First-principles data

With r²SCAN+rVV10, we obtain for a chemically disordered alloy of Ni₀.₁₂₅Pb₀.₈₇₅S [#225] a mean nearest neighbour distances (Pb–S) of 2.98 Å and a mean nearest neighbour distances (Ni–S) of 2.80 Å. Calculations on a chemically disordered alloy of Gd₀.₂₅Lu₁.₇₅O₃ [#206] with r²SCAN yield a mean nearest neighbour distances (Lu–O) of 2.24 Å and a mean nearest neighbour distances (Gd–O) of 2.30 Å. With r²SCAN, we obtain for a chemically disordered alloy of Al₀.₂₅₄Co₀.₇₄₆ [#225] a mean nearest neighbour distances (Co–Co) of 2.53 Å, a mean nearest neighbour distances (Co–Al) of 2.53 Å and a mean nearest neighbour distances (Al–Al) of 2.67 Å. With r²SCAN, we obtain for a chemically disordered alloy of GdSc₀.₅Al₀.₅O₃ [#62] a mean nearest neighbour distances (Al–O) of 1.95 Å and a mean nearest neighbour distances (Sc–O) of 2.07 Å. Calculations on a chemically disordered alloy of CuAlS₀.₅Te₁.₅ [#122] with r²SCAN+rVV10 yield a mean nearest neighbour distances (Cu–Te) of 2.57 Å, a mean nearest neighbour distances (Cu–S) of 2.36 Å, a mean nearest neighbour distances (Al–Te) of 2.61 Å and a mean nearest neighbour distances (Al–S) of 2.32 Å. Calculations on a random alloy of Al3.75Fe0.25C3 [R-3m] with r²SCAN yield a mean nearest neighbour distances (Al–C) of 2.06 Å and a mean nearest neighbour distances (Fe–C) of 2.08 Å. Calculations on a chemically disordered alloy of Zr₀.₇₅Hf₀.₂₅Se₃ [#11] with r²SCAN+rVV10 yield a mean nearest neighbour distances (Hf–Se) of 2.76 Å and a mean nearest neighbour distances (Zr–Se) of 2.78 Å. With r²SCAN, we obtain for a chemically disordered alloy of Ir₀.₇₅Sn₀.₂₅O₂ [#136] (remark: Its Ir was calculated without spin, though such an ion may have a moment. In our three tests the state with spin was the lower, so these values may be a wrong state's) a mean nearest neighbour distances (Sn–O) of 2.05 Å and a mean nearest neighbour distances (Ir–O) of 1.99 Å.